First-principles data

r²SCAN+rVV10 predicts that the (001) surface of Zr2Te in P4/nmm has a surface energy of 0.28 J/m2. r²SCAN predicts that the (0001) facet of hexagonal Ag3Zn in No. 194 has a surface energy of 0.95 J/m2. r²SCAN+rVV10 gives the (010) facet of orthorhombic lanthanum monosilicide in No. 63 a surface energy of 0.86 J/m2. GGA-PBEsol gives the (30-31) surface of La3Mg3Ni2Ga in P-62m (no spin) a surface energy of 1.04 J/m2. r²SCAN gives the (201) facet of orthorhombic Ca2Pt in No. 62 a surface energy of 0.71 J/m2. r²SCAN+rVV10 gives the (010) facet of orthorhombic InTe3 in No. 63 a surface energy of 0.20 J/m2. r²SCAN+rVV10 predicts that the (010) facet of orthorhombic NaTaN2 in No. 59 has a surface energy of 0.90 J/m2. r²SCAN gives the (103) facet of tetragonal BeSiB2 in No. 141 a surface energy of 1.77 J/m2. r²SCAN gives the (211) surface of Sr2AlCrO5 in Ima2 a surface energy of 1.47 J/m2. r²SCAN predicts that the (010) facet of monoclinic Cs3AsO in No. 8 has a surface energy of 0.29 J/m2. r²SCAN gives the (010) facet of orthorhombic BaPtIn2 in No. 63 a surface energy of 0.61 J/m2. r²SCAN gives the (010) facet of orthorhombic Ba8Sn3Sb4O24 in No. 65 (remark: may be polar) a surface energy of 1.21 J/m2.